[r2SCAN meta-GGA] CoCr2Se3S (Cm), at 600 K: cubic anharmonic force as a percentage of the harmonic force at classical thermal displacements = 24, four-phonon share of heat-carrying phonon scattering in per cent = 15, off-diagonal contribution to lattice thermal conductivity in percent = 11
[r2SCAN with spin–orbit coupling] AgF4LiO4V2 (No. 13) (remark: The holes are so heavy that they may hop rather than move in bands, which the calculation assumes): intrinsic carrier concentration n_i at T = 900 K = 2.5e+16 cm^-3
[r2SCAN with spin–orbit coupling] Ag2O4Zn (No. 88), holes in the valence band (remark: The undoped crystal's own electrons and holes change the coefficient by 10 μV/K or more up to 10¹⁹ per cm³ at 900 K, and the second set's often at heavier doping and lower temperature too. Those values, of which some even have their sign reversed, hang on the gap, and on giving electrons and holes the same relaxation time. r2SCAN usually makes a gap too narrow. HSE06 gives these bands a gap of 2.18 eV): max. power factor/τ (T = 300 K) = 22 ×10¹⁰ W/(m K² s), max. power factor/τ (T = 600 K) = 27 ×10¹⁰ W/(m K² s), max. power factor/τ (T = 900 K) = 27 ×10¹⁰ W/(m K² s)
[r2SCAN+U] LiCoAsO4 (Pnma): average second-order on-site IFC of Li atoms = 45 N/m, average second-order on-site IFC of Co atoms = 167 N/m, average second-order on-site IFC of As atoms = 783 N/m, average second-order on-site IFC of O atoms = 255 N/m
[r2SCAN meta-GGA] RuZn3 (No. 139): √⟨u_c²⟩ of Ru at 298 K = 0.067 Å, root-mean-square displacement of ruthenium perpendicular to the c axis at 298 K = 0.071 Å, √⟨u_c²⟩ of Zn at 298 K = 0.080 Å, root-mean-square displacement of zinc perpendicular to the c axis at 298 K = 0.079 Å
[r2SCAN+rVV10 and r2SCAN] AgAlTeSe (Cc): frequency of the strongest IR mode = 341 cm^-1, integrated molar absorption coefficient of the strongest IR band = 255 km/mol, summed IR intensity ΣI_IR = 963 km/mol, highest infrared-active longitudinal optical mode frequency = 369 cm^-1
[r2SCAN+rVV10 and r2SCAN] SnS2 (R-3m): α_e = 1.06, conduction-band polaron binding energy = 39 meV, e⁻ polaron eff. mass = 0.71 m0, hole polaron coupling constant (Froehlich alpha) = 1.72, binding energy of the hole polaron = 65 meV, polaron-renormalised hole mass = 2.0 m0
[r2SCAN with spin–orbit coupling] ZrBeSi (P63/mmc), holes (remark: The undoped crystal's own electrons and holes change the coefficient by 10 μV/K or more up to 10²¹ per cm³ at 300 K, up to 10²¹ at 600 K and up to 10²¹ at 900 K, and the second set's often at heavier doping and lower temperature too. Those values, of which some even have their sign reversed, hang on the overlap, and on giving electrons and holes the same relaxation time. HSE06 gives these bands no gap): S (600 K, doping 1e+18 cm⁻³) = -15 μV/K, S (600 K, doping 1e+19 cm⁻³) = -14 μV/K, S (600 K, doping 1e+20 cm⁻³) = -9 μV/K, S (600 K, doping 1e+21 cm⁻³) = 36 μV/K